{"formula": "orthorhombic DyAsS", "sg": "Pnma, No. 62", "xc": "r2SCAN", "reflectivity (450 nm) [%]": 36, "reflectivity (550 nm) [%]": 44, "reflectivity (633 nm) [%]": 50, "reflectivity (650 nm) [%]": 50}